Computed values

r²SCAN run on SrCa3S4 in P4/mmm, -1.5% uniaxial strain along [110] finished: ΔE vs. the undeformed cell = 2.236 meV per atom, uniaxial stress (+ tensile, − compressive) = -2.029 GPa
GGA-PBEsol run on Ba2PtSe in R-3m (remark: without LO-TO splitting) finished: highest-frequency Γ mode without LO–TO splitting = 124 cm^-1
PET-OMat-S (machine-learned potential) run on trigonal CrTi₂SiC₄ in P3m1, no. 156 finished: bulk modulus = 169 GPa
PET-OMAD-S+D3(BJ) (machine-learned potential) run on β-PtO₂ in Pnnm, no. 58, uniaxially strained by -4.5% along [001] finished: softest optical mode frequency at q = 0 (negative if unstable) = 179.0 cm^-1